Calculated properties

We ran DD-r²SCAN on a vacant C site adjacent to a F atom occupying a C lattice site (VC–FC) in 4H-carborundum in P63mc (on two quasi-cubic C lattice sites, total spin moment 0 μB in the +1 charge state and 1 μB in the 0 charge state, a metastable rather than ground state in the +1 charge state) and found that its (0/+) charge transition level above the VBM is 2.10 eV and its (0/+) charge transition level below the CBM is 1.40 eV.

When a Ni atom occupying a Hf lattice site (NiHf) in zircon-type hafnium(IV) silicate (total magnetic moment 2 μB for q = -2 and 1 μB for q = -3) is calculated with HISS (remark: this method missed its lab check), the (3-/2-) charge transition level above the VBM is 7.25 eV and the (3-/2-) charge transition level below the CBM is 0.96 eV.